Calculated properties

Si solute atom in the Σ9 (221)/[1-10] symmetric tilt GB of face-centred cubic Ir, solute swapped for an Ir atom 3.7 Å from the plane of the boundary, one per 0.89 nm² of boundary area by r2SCAN (remark: this method missed its lab check) -> segregation energy from a substitutional site in bulk Ir (negative if bound) -0.14 eV